First-principles data

CHOH(ads) → HCO(ads) + H(ads) on the Ir(111) surface; harmonic transition-state theory on rev-vdW-DF2 (remark: this method missed its lab check on barriers); log10(kf/s⁻¹) at 200 °C: 10.2; log10(kf/s⁻¹) at 300 °C: 10.6; log10(kf/s⁻¹) at 400 °C: 11.0; lg(k_rev/s⁻¹) at 300 °C, site-normalised, unit coverages: 7.6
SiCl2CH3(ads) → CH3(ads) + SiCl2(ads) on CoSi2(111) with Si termination; harmonic transition-state theory on RPBE//rev-vdW-DF2; log10(kf/s⁻¹) at 200 °C: 3.1; log10(kf/s⁻¹) at 300 °C: 4.7; log10(kf/s⁻¹) at 400 °C: 5.8; lg(k_rev/s⁻¹) at 300 °C, site-normalised, unit coverages: 5.3
AlH3Cl_ads → AlH2Cl_ads + H_ads on aluminum-terminated Al3Ti(110); harmonic transition-state theory on r²SCAN+rVV10//rev-vdW-DF2 (remark: the same calculation in rev-vdW-DF2 missed its lab check on barriers; the saddle is mainly another motion than the bond's breaking); log10(kf/s⁻¹) at 200 °C: 10.7; log10(kf/s⁻¹) at 300 °C: 11.1; log10(kf/s⁻¹) at 400 °C: 11.3; lg(k_rev/s⁻¹) at 300 °C, site-normalised, unit coverages: 10.3
reaction CH3C(CH2)C(CH2)(CH3)O* + O* → CH3C(CH2)(O)C(CH2)CH2* + OH* on the Ru(10-11) surface; harmonic transition-state theory on rev-vdW-DF2 (remark: this method missed its lab check on barriers); log10 of the forward rate constant in site⁻¹ s⁻¹ at 200 °C and unit coverages: -0.5; log10 of the forward rate constant in site⁻¹ s⁻¹ at 300 °C and unit coverages: 1.9; log10 of the forward rate constant in site⁻¹ s⁻¹ at 400 °C and unit coverages: 3.6; lg(k_rev/s⁻¹) at 300 °C, site-normalised, unit coverages: 2.6
AlF2(ads) → AlF(ads) + F(ads) on the Rh(111) surface; harmonic transition-state theory on optB88-vdW//rev-vdW-DF2 (remark: the same calculation in rev-vdW-DF2 missed its lab check on barriers); log10(kf/s⁻¹) at 200 °C: -0.5; log10(kf/s⁻¹) at 300 °C: 1.8; log10(kf/s⁻¹) at 400 °C: 3.4; lg(k_rev/s⁻¹) at 300 °C, site-normalised, unit coverages: 11.5
reaction between surface-bound TaNF2 and one hydrogen adatom to give TaNF and HF, both adsorbed, on the N-terminated (10-11) face of epsilon-phase TaN; harmonic transition-state theory on r²SCAN+rVV10//rev-vdW-DF2 (remark: the same calculation in rev-vdW-DF2 missed its lab check on barriers; the saddle is only one stage's, and another may be higher; freeing the products takes more than this barrier; DFT didn't follow the whole path; a reactant or product has no intact minimum); log10 of the forward rate constant in site⁻¹ s⁻¹ at 200 °C and unit coverages: -21.6; log10 of the forward rate constant in site⁻¹ s⁻¹ at 300 °C and unit coverages: -15.2; log10 of the forward rate constant in site⁻¹ s⁻¹ at 400 °C and unit coverages: -10.7
dissociation of adsorbed MoO(NH3)Cl4 into adsorbed MoO(NH3)Cl3 and Cl on Mo/N-terminated β-Mo2N(001); harmonic transition-state theory on r²SCAN+rVV10//rev-vdW-DF2 (remark: the same calculation in rev-vdW-DF2 missed its lab check on barriers); log10(kf/s⁻¹) at 200 °C: 8.2; log10(kf/s⁻¹) at 300 °C: 8.8; log10(kf/s⁻¹) at 400 °C: 9.3; lg(k_rev/s⁻¹) at 300 °C, site-normalised, unit coverages: -12.9
the reaction SiH2Cl2* → SiH2Cl* + Cl* on Si-terminated NiSi2(111); harmonic transition-state theory on r²SCAN+rVV10//rev-vdW-DF2 (remark: the same calculation in rev-vdW-DF2 missed its lab check on barriers); log10(kf/s⁻¹) at 200 °C: 5.2; log10(kf/s⁻¹) at 300 °C: 6.4; log10(kf/s⁻¹) at 400 °C: 7.2; lg(k_rev/s⁻¹) at 300 °C, site-normalised, unit coverages: -2.3; log10 of the fraction of gas-phase collisions with the surface that lead to reaction at 300 °C: -6.4
Cl loss from SiCl3OCH(CH2N(CH3)2)(CH3)* to give SiCl2OCH(CH2N(CH3)2)(CH3)* + Cl* on the Ni-terminated (100) facet of δ-Ni2Si (axis order b < a < c); harmonic transition-state theory on rev-vdW-DF2 (remark: this method missed its lab check on barriers; it probably has a faster way to split; DFT didn't follow the whole path); log10(kf/s⁻¹) at 200 °C: 9.5; log10(kf/s⁻¹) at 300 °C: 10.0; log10(kf/s⁻¹) at 400 °C: 10.3; lg(k_rev/s⁻¹) at 300 °C, site-normalised, unit coverages: -2.3; log10 of the fraction of gas-phase collisions with the surface that lead to reaction at 300 °C: 0.0
reaction cyclo[CCHCHCHCH]* → CHCHCHCHC* on Si-terminated C54-TiSi2(111); harmonic transition-state theory on optB88-vdW//rev-vdW-DF2 (remark: the same calculation in rev-vdW-DF2 missed its lab check on barriers; the surface itself rearranges); log10(kf/s⁻¹) at 200 °C: -0.8; log10(kf/s⁻¹) at 300 °C: 1.7; log10(kf/s⁻¹) at 400 °C: 3.5; log10(k_−1/s⁻¹), reverse step, T = 300 °C: -0.5
surface reaction SiHBr_ads → SiH_ads + Br_ads on tetragonal MoSi2(110) terminated by both Mo and Si atoms; harmonic transition-state theory on rev-vdW-DF2 (remark: this method missed its lab check on barriers); log10(kf/s⁻¹) at 200 °C: 11.0; log10(kf/s⁻¹) at 300 °C: 11.4; log10(kf/s⁻¹) at 400 °C: 11.6; lg(k_rev/s⁻¹) at 300 °C, site-normalised, unit coverages: 7.1
CH2CH_ads → CH2C_ads + H_ads step on the Ru/Si-terminated surface of CsCl-type RuSi(110); harmonic transition-state theory on optB88-vdW//rev-vdW-DF2 (remark: the same calculation in rev-vdW-DF2 missed its lab check on barriers); log10(kf/s⁻¹) at 200 °C: 11.0; log10(kf/s⁻¹) at 300 °C: 11.4; log10(kf/s⁻¹) at 400 °C: 11.7; lg(k_rev/s⁻¹) at 300 °C, site-normalised, unit coverages: 10.5
reaction Ni(CH3CH(CH3)NCHCHNC(CH3)CH3)(iPr-dad)* → Ni(iPr-dad)* + CH3CH(CH3)NCHCHNC(CH3)CH3* on Ni/Si-terminated NiSi(111), iPr-dad: 1,4-diisopropyl-1,4-diazabutadiene; harmonic transition-state theory on optB88-vdW//rev-vdW-DF2 (remark: the same calculation in rev-vdW-DF2 missed its lab check on barriers; close to its periodic image, so may depend on the cell's size; the barrier may be far too high, as the path may not begin at the reactant's lowest pose; no saddle was found on the path); log10(kf/s⁻¹) at 200 °C: 1.9; log10(kf/s⁻¹) at 300 °C: 3.5; log10(kf/s⁻¹) at 400 °C: 4.6
SiH3N(CH3)2* → N(CH3)2* + SiH3* on Si-terminated RhSi(011) (MnP-type, b < a < c); harmonic transition-state theory on rev-vdW-DF2 (remark: this method missed its lab check on barriers; it probably has a faster way to split); log10(kf/s⁻¹) at 200 °C: 5.8; log10(kf/s⁻¹) at 300 °C: 7.1; log10(kf/s⁻¹) at 400 °C: 8.0; lg(k_rev/s⁻¹) at 300 °C, site-normalised, unit coverages: 3.5; log10 of the fraction of gas-phase collisions with the surface that lead to reaction at 300 °C: 0.0
reaction Al(C2H5)(MeCp)* → Al(MeCp)* + C2H5* on Al/Sc-terminated Al3Sc(111); harmonic transition-state theory on optB88-vdW//rev-vdW-DF2 (remark: the same calculation in rev-vdW-DF2 missed its lab check on barriers); log10(kf/s⁻¹) at 200 °C: 5.2; log10(kf/s⁻¹) at 300 °C: 6.4; log10(kf/s⁻¹) at 400 °C: 7.3; lg(k_rev/s⁻¹) at 300 °C, site-normalised, unit coverages: 6.4
the reaction cyclo[CCCCHCH(O)CH]* + O* → cyclo[CCCCCH(O)CH]* + OH* on Mo(110); harmonic transition-state theory on RPBE//rev-vdW-DF2; log10 of the forward rate constant in site⁻¹ s⁻¹ at 200 °C and unit coverages: -4.4; log10 of the forward rate constant in site⁻¹ s⁻¹ at 300 °C and unit coverages: -1.3; log10 of the forward rate constant in site⁻¹ s⁻¹ at 400 °C and unit coverages: 0.8; lg(k_rev/s⁻¹) at 300 °C, site-normalised, unit coverages: 7.2
splitting of surface-bound PH into adsorbed hydrogen and phosphorus atoms on Al/Ni-terminated NiAl(110); harmonic transition-state theory on RPBE//rev-vdW-DF2; log10(kf/s⁻¹) at 200 °C: 10.8; log10(kf/s⁻¹) at 300 °C: 11.3; log10(kf/s⁻¹) at 400 °C: 11.7; lg(k_rev/s⁻¹) at 300 °C, site-normalised, unit coverages: 9.6
surface reaction Ti(NH3)F_ads → Ti(NH3)_ads + F_ads on TiN(100), N/Ti termination; harmonic transition-state theory on RPBE//rev-vdW-DF2; log10(kf/s⁻¹) at 200 °C: 2.4; log10(kf/s⁻¹) at 300 °C: 4.4; log10(kf/s⁻¹) at 400 °C: 5.8
surface reaction Al(CH3)2F_ads → Al(CH3)2_ads + F_ads on IrAl(110), Al/Ir termination; harmonic transition-state theory on RPBE//rev-vdW-DF2; log10(kf/s⁻¹) at 200 °C: 0.2; log10(kf/s⁻¹) at 300 °C: 2.4; log10(kf/s⁻¹) at 400 °C: 4.0; lg(k_rev/s⁻¹) at 300 °C, site-normalised, unit coverages: 8.8; log10 of the fraction of gas-phase collisions with the surface that lead to reaction at 300 °C: -7.3
reaction Al(CH2CHCH2)(N(CH3)2)2* → Al(CH2CHCH2)(N(CH3)2)* + N(CH3)2* on Al/Co-terminated CoAl(110); harmonic transition-state theory on r²SCAN+rVV10//rev-vdW-DF2 (remark: the same calculation in rev-vdW-DF2 missed its lab check on barriers; the program warned about an electronic state; the slab's lower magnetic state isn't used); log10(kf/s⁻¹) at 200 °C: 11.0; log10(kf/s⁻¹) at 300 °C: 11.6; log10(kf/s⁻¹) at 400 °C: 12.0
MoCl4_ads → MoCl3_ads + Cl_ads on silicon-terminated Mo3Si(110); harmonic transition-state theory on rev-vdW-DF2 (remark: this method missed its lab check on barriers; it probably has a faster way to split); log10(kf/s⁻¹) at 200 °C: 11.7; log10(kf/s⁻¹) at 300 °C: 11.9; log10(kf/s⁻¹) at 400 °C: 12.1; lg(k_rev/s⁻¹) at 300 °C, site-normalised, unit coverages: 7.2; log10 of the fraction of gas-phase collisions with the surface that lead to reaction at 300 °C: 0.0
reaction Al(acac)(CH3)* → Al(acac)* + CH3* on Al-terminated RuAl(100), acac: acetylacetonate; harmonic transition-state theory on rev-vdW-DF2 (remark: this method missed its lab check on barriers); log10(kf/s⁻¹) at 200 °C: -4.3; log10(kf/s⁻¹) at 300 °C: -1.4; log10(kf/s⁻¹) at 400 °C: 0.8; lg(k_rev/s⁻¹) at 300 °C, site-normalised, unit coverages: 4.3
surface reaction CH3CH2CH2CH3_ads → CH3CH2CH2CH2_ads + H_ads on CoSi(100), Co/Si termination; harmonic transition-state theory on RPBE//rev-vdW-DF2 (remark: the barrier may be too low, as DFT didn't follow the whole path; the reactant is unbound in this method, so this means little); log10(kf/s⁻¹) at 200 °C: 3.6; log10(kf/s⁻¹) at 300 °C: 5.1; log10(kf/s⁻¹) at 400 °C: 6.1
*Al(C2H5)3F + *TaF4 → *Al(C2H5)2F + *Ta(C2H5)F4 on Al-terminated Al3Ta(110); harmonic transition-state theory on rev-vdW-DF2 (remark: this method missed its lab check on barriers; the saddle is only one stage's, and another may be higher; DFT didn't follow the whole path); log10 of the forward rate constant in site⁻¹ s⁻¹ at 200 °C and unit coverages: 4.9; log10 of the forward rate constant in site⁻¹ s⁻¹ at 300 °C and unit coverages: 6.2; log10 of the forward rate constant in site⁻¹ s⁻¹ at 400 °C and unit coverages: 7.1; lg(k_rev/s⁻¹) at 300 °C, site-normalised, unit coverages: 5.1
CH3CH(CH)NCHCNC(CH2)CH2(ads) → CH3CH(C)NCHCNC(CH2)CH2(ads) + H(ads) on the Ni(111) surface; harmonic transition-state theory on optB88-vdW//rev-vdW-DF2 (remark: the same calculation in rev-vdW-DF2 missed its lab check on barriers); log10(kf/s⁻¹) at 200 °C: 7.6; log10(kf/s⁻¹) at 300 °C: 8.6; log10(kf/s⁻¹) at 400 °C: 9.2; lg(k_rev/s⁻¹) at 300 °C, site-normalised, unit coverages: 6.9
the reaction CF3C(O)CC(O)CF(O)O* → CF3C(O)CC(O)CFO* + O* on Cu(111); harmonic transition-state theory on r²SCAN+rVV10//rev-vdW-DF2 (remark: the same calculation in rev-vdW-DF2 missed its lab check on barriers); log10(kf/s⁻¹) at 200 °C: 7.2; log10(kf/s⁻¹) at 300 °C: 8.3; log10(kf/s⁻¹) at 400 °C: 9.0; lg(k_rev/s⁻¹) at 300 °C, site-normalised, unit coverages: 6.3
reaction NbH3Cp2* → NbH2Cp2* + H* on Si-terminated NbSi2(10-12) precovered with 4.9 I per nm², surface cell area 2.05 nm²; harmonic transition-state theory on RPBE//rev-vdW-DF2 (remark: the surface itself rearranges; the barrier may be far too high, as the path may not begin at the reactant's lowest pose; the layer rearranges into a higher form than its reference, and a lower one may exist; may be too fast, as any rise to the separated fragments isn't counted; the reactant is unbound in this method, so this means little); log10(kf/s⁻¹) at 200 °C: -16.3; log10(kf/s⁻¹) at 300 °C: -11.5; log10(kf/s⁻¹) at 400 °C: -8.1
elementary step SiCl3N(CH3)2* + * → SiCl2N(CH3)2* + Cl* on tetragonal WSi2(112) with Si termination; harmonic transition-state theory on r²SCAN+rVV10//rev-vdW-DF2 (remark: the same calculation in rev-vdW-DF2 missed its lab check on barriers); log10(kf/s⁻¹) at 200 °C: 5.1; log10(kf/s⁻¹) at 300 °C: 6.4; log10(kf/s⁻¹) at 400 °C: 7.3; lg(k_rev/s⁻¹) at 300 °C, site-normalised, unit coverages: -7.4; log10 of the fraction of gas-phase collisions with the surface that lead to reaction at 300 °C: -3.3